[GGA-PBEsol] BeZn3Te4 (P-4m2, No. 115), +2.4% biaxial strain in the (100) plane: energy relative to the unstrained structure = 9.704 meV atom⁻¹, average in-plane normal stress (+ tensile, − compressive) = 2.400 GPa
[GGA-PBEsol] YTeH (P-6m2, No. 187), -3.6% uniaxial strain along [0001]: energy relative to the unstrained structure = 10.85 meV atom⁻¹, uniaxial stress (+ tensile, − compressive) = -5.116 GPa
[r²SCAN] MgIn2SnO6 (R3, No. 146), -0.5% uniaxial strain along [1-100]: energy relative to the unstrained structure = 0.202 meV atom⁻¹, uniaxial stress (+ tensile, − compressive) = -1.085 GPa
[optB86b-vdW] rock-salt HfN, +5.4% shear strain between [110] and [001] (remark: doubtful): energy relative to the unstrained structure = 11.40 meV atom⁻¹
[r²SCAN] SrZn2F6 (P-31m, No. 162), -2% uniaxial strain along [1-100]: energy relative to the unstrained structure = 1.060 meV atom⁻¹, uniaxial stress (+ tensile, − compressive) = -1.192 GPa
[PET-OMAD-S (machine-learned potential)] In2GaAlP3Sb (Cm), -2% biaxial strain in the (001) plane: energy relative to the unstrained structure = 5.643 meV atom⁻¹, average in-plane normal stress (+ tensile, − compressive) = -1.838 GPa
[PET-OMat-S (machine-learned potential)] TiRuFeGe (F-43m, No. 216), +1.5% uniaxial strain along [001]: energy relative to the unstrained structure = 2.656 meV atom⁻¹, uniaxial stress (+ tensile, − compressive) = 4.262 GPa
[r²SCAN] Cd5STe4 (I-4), +1.12% shear strain between [001] and [110]: energy relative to the unstrained structure = 0.269 meV atom⁻¹, τ = 0.233 GPa
[CHGNet 0.3.0 (machine-learned potential)] CaZrGeO5 (C2/c, No. 15), +1.6% biaxial strain in the (001) plane, other dimensions held: energy relative to the unstrained structure = 4.761 meV atom⁻¹, average in-plane normal stress (+ tensile, − compressive) = 3.358 GPa
[SG4] GaAl4N2P3 (I-4m2, No. 119), -0.8% biaxial strain in the (001) plane: energy relative to the unstrained structure = 0.951 meV atom⁻¹, average in-plane normal stress (+ tensile, − compressive) = -1.205 GPa
[GGA-PBEsol] La2PtPdP2 (P-6m2, No. 187), -2% biaxial strain in the (0001) plane (remark: doubtful): energy relative to the unstrained structure = 13.95 meV atom⁻¹
[r2SCAN+D3(BJ)] trigonal Se (P3_121, No. 152), +3% uniaxial strain along [0001]: energy relative to the unstrained structure = 4.638 meV atom⁻¹, uniaxial stress (+ tensile, − compressive) = 1.877 GPa
[r²SCAN] Ag2HgBr2I2 (P1), +1.5% biaxial strain in the (010) plane: energy relative to the unstrained structure = 0.646 meV atom⁻¹, average in-plane normal stress (+ tensile, − compressive) = 0.197 GPa
[MACE-MPA-0 (machine-learned potential)] TiCr2 (Fd-3m), -3% biaxial strain in the (001) plane: energy relative to the unstrained structure = 12.23 meV atom⁻¹, average in-plane normal stress (+ tensile, − compressive) = -5.362 GPa
[r²SCAN] ScGaAl2N4 (Cmmm, No. 65), -1.5% uniaxial strain along [100]: energy relative to the unstrained structure = 2.800 meV atom⁻¹, uniaxial stress (+ tensile, − compressive) = -6.485 GPa
[r2SCAN+D3(BJ)-ATM] cinnabar-type HgSe (P3_221, No. 154), +3% biaxial strain in the (11-20) plane, other dimensions held: energy relative to the unstrained structure = 7.030 meV atom⁻¹, average in-plane normal stress (+ tensile, − compressive) = 1.264 GPa